| crystal | system | functional | remark | frequency below which phonons contribute 50% of κL [THz] | phonon MFP Λ at κ_cum/κL = 50% [nm] |
|---|---|---|---|---|---|
| 4H-SiC | copper at the silicon position, 4H, Si(h) site, q = -2, 1 unpaired e⁻, no phonon–carrier scattering, defect density 1e20 cm⁻³, RTA at 300 K | r2SCAN + T-matrix and Boltzmann transport | this method missed its lab check on dopants that give free carriers; the defect's scattering is probably a little low; leaves out scattering by the defect's spin or reorientation; rough, as its electronic state depends on the k-points; sensitive to a small gap between the defect's levels | 2.4 | 1600 |